Computed values

r2SCAN meta-GGA predicts that a neutral Bi vacancy in PtAuBi2 (R-3m) (28-atom cell, from the pure elements) has a formation energy E_f of 1.36 eV.
optB88-vdW predicts that Zn4TiZr5 (P4/mmm, tetragonal) (remark: doubtful: it includes the strain energy of another functional's geometry) has an E_f of -0.22 eV/atom.
DFT (PBEsol) gives a Bi_Fe center in iron monoboride (Cmcm, orthorhombic) (1 in 12) (remark: doubtful: it relaxed to a cell whose proportions differ from the given one's by over 8%) a substitution energy of 7.57 eV.
r2SCAN meta-GGA predicts that Sn2Ge4Te3S3 (Pm, monoclinic) has a theoretical bandgap energy of 0.35 eV.
r2SCAN meta-GGA predicts that an As_Sc⁰ center (5-fold site) in Sc10As3Se3 (P-62m, hexagonal) (32-atom cell) has an avg. 1NN radial relaxation around the defect (+ outward, − inward) of 0.079 Å and a maximum host-atom displacement Δr_max of 0.178 Å.
SOGGA gives perovskite GaLuO3 (1 0 0) (Pnma, orthorhombic) (11.0 Å film) (remark: doubtful: it includes the strain energy of another functional's geometry) a surface energy γ of 1.42 J/m^2.
SOGGA predicts that Y4SiAs2Se (1 0 0) (I-4m2, tetragonal) (8.6 Å film) has a workfunction of 3.75 eV.
r2SCAN+SOC gives an Al_W center in beta-tungsten diphosphide (1 in 12) a density of electronic states g(E) within roughly 0.4 eV on either side of the Fermi level of 0.204 states/eV per atom.
r2SCAN meta-GGA predicts that a v_O⁰ center (site 1 of 2) in hollandite Cr4KO8 (26-atom cell) has an avg. 1NN radial relaxation around the defect (+ outward, − inward) of 0.157 Å and a maximum host-atom displacement Δr_max of 0.211 Å.
HSE06 hybrid DFT gives RbAlO2 (I-42d) an a-axis length of 5.605 Å, a unit-cell edge length c of 7.910 Å, a density of 3.861 g/cm3, an average nearest-neighbour interatomic distance of 2.059 Å and a shortest nearest-neighbor distance of 1.757 Å.
DFT (PBEsol) gives a Ni_Fe⁰ center in NiFe3Si4 (R3, rhombohedral) (32-atom cell, from the pure elements) a formation energy E_f of -0.05 eV.
HSE06 hybrid DFT predicts that mercury monoxide (P3_221, trigonal) (remark: doubtful: it includes the strain energy of another functional's geometry) has an E_f of -0.25 eV/atom. Measurements on it find a formation enthalpy of -90.5 kJ/mol (yellow, hexagonal).